* amorphous HfO2 with 6.7 OH per nm², diethylzinc adsorbed on a full inhibitor layer of (dimethylamino)trimethylsilane (bound by SiMe3(NMe2) + H* → SiC3H9* + C2H7N; 2.5 per nm²), less one molecule per cell,, 1.19 nm² cell: rev-vdW-DF2//r2SCAN+rVV10 (remark: not checked against measurements; one patch of a glass that a learned potential made) molecular adsorption energy (negative if bound) -0.72 eV
* W(110) (clean surface), tricarbonyl(cycloheptatriene)molybdenum adsorbed on a full inhibitor layer of ethanol (bound by EtOH → C2H5O* + ½ H2; 6.7 per nm²), less one molecule per cell,, cell footprint 1.48 nm²: r2SCAN+rVV10 (remark: not checked against measurements; it binds more strongly between the inhibitors; the reference layer relaxed to a lower form) molecular adsorption energy (negative if bound) -0.53 eV
* amorphous Al2O3 with 7.2 OH/nm², H2 adsorbed on a full inhibitor layer of trimethoxy(phenyl)silane (bound by SiPh(OMe)3 + H* → SiC8H11O2* + CH4O; 1.8 per nm²), cell footprint 1.11 nm²: optB88-vdW//r2SCAN+rVV10 (remark: r2SCAN+rVV10 missed its lab check on layers' densities and losses; one patch of a glass that a learned potential made; the slab has a lower form) molecular adsorption energy (negative if bound) -0.12 eV
* Ru(0001) (clean surface), bis(hexafluoroacetylacetonato)copper adsorbed on a full inhibitor layer of (dimethylamino)trimethylsilane (bound by SiMe3(NMe2) → SiC5H14N* + ½ H2; 1.9 per nm²), less one molecule per cell,, cell footprint 1.57 nm²: r2SCAN+rVV10 (remark: not checked against measurements) molecular adsorption energy (negative if bound) -3.57 eV
* amorphous SiO2 with 4.1 OH/nm², MoO2Cl2 adsorbed on a full inhibitor layer of (dimethylamino)dimethyl(3,3,3-trifluoropropyl)silane (bound by SiMe2(C2H4CF3)(NMe2) + H* → SiC5H10F3* + C2H7N; 2.1 per nm²), cell footprint 1.45 nm²: ωB97M-V//r2SCAN+rVV10 (remark: not checked against measurements; one patch of a glass that a learned potential made; the slab has a lower form) molecular adsorption energy (negative if bound) -0.54 eV
* O-terminated TiN(111) with 1 ML O on the sites of the next N layer and H on 1/3 of the O atoms, tetrakis(tert-butoxo)hafnium adsorbed, cell footprint 1.62 nm²: rev-vdW-DF2//r2SCAN+rVV10 (remark: not checked against measurements; a lower, reacted state exists) molecular adsorption energy (negative if bound) -1.28 eV
* amorphous Si3N4 with surface densities of 4.3 NH2 and 4.3 NH per nm², bis(1-dimethylamino-2-propoxo)copper adsorbed, cell footprint 2.33 nm²: optB88-vdW//r2SCAN+rVV10 (remark: not checked against measurements; one patch of a glass that a learned potential made; the slab has a lower form) molecular adsorption energy (negative if bound) -1.48 eV
* Mo(110) (clean surface), (cyclopentadienyl)indium adsorbed on a full inhibitor layer of butanethiol (bound by BuSH → C4H9S* + ½ H2; 5.9 per nm²), less one molecule per cell,, cell footprint 1.54 nm²: r2SCAN+rVV10 (remark: not checked against measurements) molecular adsorption energy (negative if bound) -0.32 eV
* bare Cu(111), tricarbonyl(trimethylenemethane)ruthenium adsorbed on a full inhibitor layer of HCOOH (bound by HCOOH → CHO2* + ½ H2; 6.7 per nm²), 1.48 nm² cell: optB88-vdW//r2SCAN+rVV10 (remark: not checked against measurements) molecular adsorption energy (negative if bound) -0.62 eV